First-principles data

Crystal & Space group & Case & Theory & Remark & Result \\
\hline
α-PbO2-type TiO2 with 1 Hf for Ti in 8 formula units & - & stress-free, space group C2 & HSE06 on r2SCAN+rVV10 geometries & not checked against measurements; the α-PbO2-type cell's phonons weren't tested & calculated band gap 4.37 eV \\
a-SiO2 & - & reaction Si-O + H2O → Si-OH + H-O of one molecule with one Si-O bond, transition state for one 1.61 Å Si–O bond chosen for a low TS energy, attacked Si bonded to 4 O, leaving O bonded to 2 Si with a bond angle of 132° & r2SCAN+rVV10 & a learned potential made the glass; a higher saddle may lie on the way & Bader charge of the attacked Si 3.26 e; Bader charge of the leaving O -1.55 e; Bader charge of the molecule's O -1.41 e; Bader charge of the transferred H 0.66 e \\
electron-induced dipolar dissociation of gaseous LaFCl2 into Cl⁻ and LaFCl⁺ & - & - & PBE0-D3(BJ)//ωB97X-D3(BJ) & not checked against measurements & thermochemical threshold energy at 0 K 7.55 eV \\
amorphous In-Ga-Zn oxide (In:Ga:Zn = 5:1:3) & - & Zn atom (neighbours O at 1.95, 1.98, 2.00 and 2.01 Å; H at 1.79 Å; nearest metal Ga at 2.84 Å; 1.79 Å from the defect) at interstitial H (charge 0; as H on metal; nearest metals Zn at 1.8 Å, In at 2.0 Å, In at 2.7 Å, Zn at 2.9 Å and Zn at 3.6 Å) & HSE06 on r2SCAN geometries & a learned potential made the glass; the structure isn't a minimum in HSE06; the isotropic part lacks core polarization; this form is never the stable one in HSE06 & isotropic ⁶⁷Zn hyperfine coupling -54.4 MHz; principal ⁶⁷Zn hyperfine value (smallest in size) -41.9 MHz; principal ⁶⁷Zn hyperfine value (middle in size) -52.0 MHz; principal ⁶⁷Zn hyperfine value (largest in size) -69.5 MHz \\
a-Al2O3 & - & reaction Al-O + H2O → Al-OH + H-O of one molecule with one Al-O bond, for one representative 1.79 Å Al–O bond, attacked Al coordinated by 4 O, leaving O by 3 Al, at 125° and 134° to the breaking bond & r2SCAN on r2SCAN+rVV10 geometries & not checked against measurements; a learned potential made the glass; other bonds change too; the search is unsure in glasses with a metal & energy of the molecule beside the bond before it reacts (relative to the free gas and the empty glass) 0.35 eV \\
amorphous Si2N2O with surface coverages of 1.7 nm⁻² for NH2, 3.4 nm⁻² for OH and 3.4 nm⁻² for NH & - & reaction O-H* + Hf(NMe2)4 → O-Hf(NMe2)3* + HNMe2 (with further changes of bonds; Hf(NMe2)4 = tetrakis(dimethylamido)hafnium), 1.18 nm² of surface per supercell & optB88-vdW//r2SCAN+rVV10 & not checked against measurements; its edge-sharing tetrahedra may be unusually reactive; one patch of a glass that a learned potential made; the slab has a lower form & reaction energy (from the separated reactants to the separated products, with the surface annealed) -1.85 eV \\
N on O's site in amorphous In-Ga-Zn oxide (In:Ga:Zn = 3:2:1) & - & mean over 4 sites with 1 In + 2 Ga around the defect's anion, Fermi level at the conduction band minimum, against ½N2 and ½O2 & HSE06 & a learned potential made the glass; not checked against measurements, and a related check on crystals missed; a single hole may be bound too weakly & formation energy (charge 0) 4.55 eV \\
P42/nmc-phase ZrO2 with 6.25% Gd and 6.25% Ga cation substitution, compensated by vacancies on 3.12% of the O sites & - & stress-free, Zr28Gd2Ga2O62 SQS supercell, one configuration & r2SCAN+rVV10 & not checked against measurements & Hill bulk modulus 211 GPa; Hill shear modulus 74 GPa \\
Ge-doped t-Hf0.5Zr0.5O2 (P42/nmc, 6.25% Ge on cation sites) & - & +2% biaxial strain relative to the polar phase's (001) plane, lowest-energy orientation for this phase, one Hf15Zr15Ge2O64 SQS cell & r2SCAN+rVV10 & the tetragonal cell is distorted, and is tetragonal only on average & effective coordination number of Ge 4.0; mean bond length of Ge 1.790 Å; effective coordination number of Hf 6.1; mean bond length of Hf 2.117 Å; effective coordination number of Zr 6.3; mean bond length of Zr 2.137 Å \\
cubic cobalt monosilicide (CoSi) & P2_13 & freestanding 0.76-nm-thick (111)-oriented thin film, Co-terminated upper face with the next Si layer 0.71 Å below the cut, dissimilar lower face, 12 atomic layers & r2SCAN & magnetic here, unlike the bulk, perhaps spuriously; functionals differ widely on its moments & largest atomic magnetic moment 0.84 μB; lowest atomic magnetic moment (negative if opposed to the largest) -0.66 μB; net sum of the atomic magnetic moments (per 24-atom cell) 7.15 μB \\
wurtzite CoO(0001) with 5.7 bridging OH per nm² (a model of native cobalt oxide) & - & inhibitor layer of acetic acid (bound by AcOH + OH* → C2H3O2* + H2O), 1.40 nm² of surface per supercell & rev-vdW-DF2//r2SCAN+rVV10 & r2SCAN+rVV10 missed its lab check on layers' densities and losses; this method nearly closes the oxide's gap & reaction energy per added molecule (from 4.3 to 5 per nm²) -0.99 eV; reaction energy per added molecule (from 5 to 5.7 per nm²) -0.87 eV \\
the gas-phase dissociation GaO(OH) → GaO + OH & - & - & ωB97M-V//ωB97X-D3(BJ) & not checked against measurements & bond dissociation energy at 0 K 3.66 eV \\